Simulation summary

Calculations on C$_9$H$_{10}$Br$_3$NO in P-1, triclinic with r2SCAN+rVV10 shifted to the HSE06 gap yield a direct absorption onset at α = 1 μm⁻¹ of 4.65 eV, a theoretical energy difference ΔE (absorption onset minus band gap) of 0.07 eV, a direct absorption onset at α = 10 μm⁻¹ of 5.58 eV, an optical absorption coefficient for vertical transitions at a wavelength of 589 nm of 0.00 per μm and an ideal solar cell efficiency for a 0.5 μm thick absorber with direct absorption only of 0.0 %.
Calculations on HfAg$_2$Zn$_3$ in P4/mmm, tetragonal with r²SCAN yield a reflectivity for light of wavelength 450 nm of 44 %, a reflectivity for light of wavelength 550 nm of 64 %, a reflectivity for light of wavelength 633 nm of 75 % and a reflectivity for light of wavelength 650 nm of 76 %.
With HSE06, we obtain for RbInVCl6 in P-31c a theoretical E$_{gap}$ of 2.96 eV.
Calculations on SrMg$_3$Br$_8$ in R-3m, rhombohedral with r2SCAN+rVV10 yield an electron band mass of 0.33 m₀.
With r2SCAN+rVV10, we obtain for BaCaAu$_4$Bi$_2$ in R-3m, rhombohedral a real part of the dielectric constant at a wavelength of 633 nm of -8.6 and an imaginary part of the dielectric function at 633 nm of 15.
With r²SCAN, we obtain for PdCu$_2$ in C2/m, monoclinic a σ$_{abs}$/V for a small spherical nanoparticle in water at λ = 400–700 nm of 20 μm²/μm³ and a σ$_{abs}$/V for a small spherical nanoparticle in water at λ = 700–1350 nm of 5.0 μm²/μm³.
Calculations on HfTiSnC in P63mc with r²SCAN yield a plasma energy of 4.83 eV, a root-mean-square Fermi velocity of 6.20 ×10⁵ m/s, a resistivity–mean free path product (ρλ) of 13.8 ×10⁻¹⁶ Ω m², a lowest plasma frequency ω$_p$ of 3.30 eV, a maximum plasma energy ħω_p of 5.44 eV and a ρλ product along the best axis of 11.0 ×10⁻¹⁶ Ω m².
With r²SCAN, we obtain for Ti$_4$Rh$_3$Ir in P4/mmm, tetragonal a g(E$_F$) of 1.12 per eV per atom.